[DFT-LDA] WCrSi4 (tungsten chromium silicide) (space group C2/m): average DOS within approximately ±0.4 eV of the Fermi level = 0.183 states/eV per atom
[GGA-PBE] Na2ZnTaO4 (space group P-6m2), neutral Na-on-Zn antisite, 32-atom cell: average DOS within approximately ±0.4 eV of the Fermi level = 0.108 states/eV per atom